Calculated properties

Within DFT-LDA, a (100)-oriented In2GaAs3 surface in I-4m2, tetragonal (t_film = 4.2 Å) (remark: doubtful: it includes the strain energy of another functional's geometry) is found to have a surface energy of 0.57 J m⁻².